reaction Mo(cyclo[CCHCHCHCH])(Cp)* → Mo(Cp)* + cyclo[CCHCHCHCH]* on Mo(111) by optB88-vdW//rev-vdW-DF2 (remark: this method puts whole depositions too far uphill) => ΔE of reaction with adsorbates at infinite separation -0.54 eV
β-Si3N4(0001) with 6.0 surface NH2 and 6.0 surface NH species per square nanometre, reaction N-MoCl4* + NH3 + NH3 → N-MoCl3(NH2)* + NH3·HCl (co-reactant's ligand exchange; following N-H* + MoCl5 → N-MoCl4* + HCl; the grafted Mo is bonded to one N of the surface; one surface proton has also moved), slab model with a 1.50 nm² lateral cell by rev-vdW-DF2//r2SCAN+rVV10 (remark: r2SCAN+rVV10 missed its lab check on barriers; the saddle may be that of another motion) => energy barrier measured from the adsorbed state 0.95 eV, TS energy vs. separated reactants -0.25 eV, reverse reaction barrier measured from an intermediate 0.53 eV
nitrogen-on-oxygen substitutional defect in InGaZnO4 (amorphous, low density, 5.53 g/cm³), O site, original bond lengths 1.96 Å (Zn), 2.05 Å (In), 2.07 Å (In) by HSE06 (remark: a learned potential made the glass; not checked against measurements, and a related check on crystals missed; one site in one model; includes a lasting rearrangement of the glass) => transition level (+/−) above E_v 1.30 eV
gaseous HfCl4(NCMe)⁻, doublet, anion of: (acetonitrile)tetrachlorohafnium by ωB97X-D3(BJ) => shortest Hf–Cl bond length (central atom to ligand) 2.381 Å, longest Hf–Cl distance from the central atom to a ligand 2.448 Å, Hf–N distance 2.090 Å, θ_min(Cl–Hf–Cl) 89 degrees, widest Cl–Hf–Cl angle 132 degrees, smallest Cl–Hf–N valence angle 86 degrees
gaseous Si(allyl)H3, name: (allyl)silane by B2GP-PLYP-D3(BJ)//ωB97X-D3(BJ) (remark: not checked against measurements) => IP_vert 9.40 eV, adiabatic ionisation energy 8.78 eV
Be-doped rock-salt MgO (4 Be replacing Mg in 16 formula units), single SQS, (111) film under -2% biaxial strain, space group P1, pseudocubic axes a ≤ b ≤ c by LDA (remark: not checked against measurements; for one orientation of the dopants; includes local shifts around the defects) => mean Mg polar displacement along the a axis 0.027 Å, average Mg polar off-centering along b 0.038 Å, mean Mg polar displacement along the c axis 0.016 Å, ionic dipole moment per unit volume from formal charges 35.1 μC/cm2
a-InGaZnO (In:Ga:Zn = 1:3:2), O atom (bonded to 1 In, 1 Ga and 1 Zn; 3.15 Å from the defect) at interstitial H (charge -1; as a hydroxyl; nearest metals Ga at 2.4 Å, In at 2.7 Å, In at 2.8 Å, Ga at 3.1 Å and Zn at 3.4 Å) by r2SCAN (remark: not checked against measurements; a learned potential made the glass; metals trap two of the electrons, and in HSE06 such forms are almost never as stable as charge +1; without the cell's charged background, about 0.2 eV higher per unit of positive charge; with the core hole its sign may differ) => initial-state ΔBE(O 1s) vs. the O mean in the defect-free film -0.17 eV, initial-state O 1s core-level binding energy shift relative to the same atom in the defect-free structure 0.16 eV
4L-WSe2 with stacking order AbA-BaB-AcA-CaC, anion positions in capital letters, lowest atomic plane first by r2SCAN+rVV10 (remark: not checked against measurements) => site-averaged electrostatic potential difference φ_2 − φ_1 (layers indexed bottom to top) 6.8 mV, interlayer charge transfer (electrons moving from layer 1 up to layer 2) -0.11 ×10¹² cm⁻², site-averaged electrostatic potential difference φ_3 − φ_2 (layers indexed bottom to top) -48.1 mV, interlayer charge transfer (electrons moving from layer 2 up to layer 3) 1.47 ×10¹² cm⁻², site-averaged electrostatic potential difference φ_4 − φ_3 (layers indexed bottom to top) -8.0 mV, interlayer charge transfer (electrons moving from layer 3 up to layer 4) 0.08 ×10¹² cm⁻²
a-SiO2 with an OH site density of 4.1 sites/nm², Mo(CO)6 adsorbed on a full inhibitor layer of trimethoxy(phenyl)silane (bound by SiPh(OMe)3 + H* → SiC8H11O2* + CH4O; 2.1 per nm²), less one molecule per cell,, at a gas pressure of 10 Pa, in a 1.45 nm² simulation cell by transition-state theory on r2SCAN+rVV10 (remark: not checked against measurements; one patch of a glass that a learned potential made; the reference layer relaxed to a lower form; the slab has a lower form; with estimated vibrations) => common logarithm of the fraction of sites occupied by the intact molecule at equilibrium at 250 °C, disregarding reactions -6.3
a-InGaZnO (In:Ga:Zn = 2:1:2), In atom (bonded to 6 O at 2.11 to 2.23 Å), quenched sample no. 2, free of defects by r2SCAN (remark: such values missed their lab check, which had only other elements; a learned potential made the glass) => indium-115 quadrupolar coupling C_Q 120 MHz, electric field gradient asymmetry parameter 0.58
the reaction CH3C(CH2)NC(CH3)NCCH2* → CH2C(CH2)NC(CH3)NCCH2* + H* on Ni-terminated δ-Ni2Si(100) (axes b < a < c) by optB88-vdW//rev-vdW-DF2 (remark: not checked against measurements) => ΔE of reaction with adsorbates at infinite separation 0.34 eV
w-GaN:Sc with Sc at 33.3% of cation sites, filling adjacent (0001) cation layers successively, Ga32Sc16N48 cell at zero stress, most favorable ferroelectric switching path found without constraints in 48 formula units by r2SCAN+rVV10 (remark: not checked against measurements) => ferroelectric switching energy barrier 78.3 meV per formula unit
(100) LiF, reaction Li* + F* + SiI4(g) → Li vacancy + LiI(g) + SiFI3(g) at a top Li atom (originally bonded to 5 F), periodic surface cell, 1.18 nm² in area by RPBE//r2SCAN+rVV10 (remark: r2SCAN+rVV10 missed its lab check on which materials etch) => overall reaction energy per removed atom 2.35 eV
H-covered Si(001)-2×1, strained by −1.5% in its plane, reaction C (second layer) + Si (top layer) → C (top layer) + Si (second layer) (direct exchange between the top two layers; the two bonded atoms swap places directly, with no adatom or vacancy to help), slab model with a 2.29 nm² lateral cell by transition-state theory on rev-vdW-DF2//r2SCAN+rVV10 (remark: not checked against measurements; a spin crossing wasn't calculated; a structure isn't fully relaxed; its electronic state is in doubt) => log10 k (k in s⁻¹) at 400 °C -8.3, log10 k (k in s⁻¹) at 600 °C -3.2, log10 k (k in s⁻¹) at 800 °C -0.1, log10 k (k in s⁻¹) at 1000 °C 2.1
an isolated pair of neutral Sc and Lu atoms, lowest electronic state found, the interaction energy over the bare nuclei's repulsion by scalar-relativistic r2SCAN (remark: not checked against measurements) => screening function φ(0.7 Å) 0.0195, screening function φ(0.8 Å) 0.0132, screening function φ(0.9 Å) 0.00893, screening function φ(1 Å) 0.00614, screening function φ(1.1 Å) 0.00429, screening function φ(1.2 Å) 0.00301
adsorbed Ta cluster of size n = 4 on Ru(0001), lowest-lying isomer found, unreacted with the support by RPBE (remark: the same calculation in r2SCAN+rVV10 missed its lab check) => cluster binding energy per atom vs. separated adatoms on the surface (positive = bound) -0.12 eV, binding energy of one atom to the rest of the adsorbed cluster, relative to an isolated adatom (positive if bound) -0.24 eV, energy per atom above the bulk-metal reference 0.38 eV, binding energy per atom relative to free atoms (positive = bound) 7.09 eV, E_2 + E_2 − E_N (adsorbed clusters, N the total number of atoms) -0.12 eV